Simulation summary

PBEsol at r2SCAN's lattice predicts that B<sub>Ge</sub>–V<sub>Si</sub> in zinc-blende Si<sub>0.5</sub>Ge<sub>0.5</sub> (chemically ordered alloy, defect charge 0, point group C_3v) (remark: may depend on the cell's size and k-points) has an average B–Si bond length over 3 bonds to the defect B of 2.023 angstrom.